Simulation summary

crystal; space group; theory; result
RbLuS2; R-3m; r2SCAN+rVV10; "unsigned quadrupole coupling constant (QCC) of Lu 350 MHz; highest NQR transition frequency for Lu 75.1 MHz; electric field gradient (EFG) Vzz at sulfur nuclei -0.33 ×10²¹ V/m²; sulfur electric field gradient (EFG) asymmetry parameter 0.00; unsigned quadrupole coupling constant (QCC) of S 0.562 MHz; highest NQR transition frequency for S 0.281 MHz"
TiCrSi; No. 62; r2SCAN meta-GGA; "unsigned quadrupole coupling constant (QCC) of Cr 7.66 MHz; highest NQR transition frequency for Cr 4.28 MHz; electric field gradient (EFG) Vzz at silicon nuclei -1.03 ×10²¹ V/m²; silicon electric field gradient (EFG) asymmetry parameter 0.45"
ZrTaNb4; No. 12; r2SCAN meta-GGA; "unsigned quadrupole coupling constant (QCC) of Ta 486 MHz; highest NQR transition frequency for Ta 100 MHz"
LaNi4Ge2; No. 140; r2SCAN meta-GGA; "unsigned quadrupole coupling constant (QCC) of Ni 9.90 MHz; highest NQR transition frequency for Ni 5.04 MHz; electric field gradient (EFG) Vzz at germanium nuclei 4.27 ×10²¹ V/m²; germanium electric field gradient (EFG) asymmetry parameter 0.44; unsigned quadrupole coupling constant (QCC) of Ge 20.2 MHz; highest NQR transition frequency for Ge 3.32 MHz"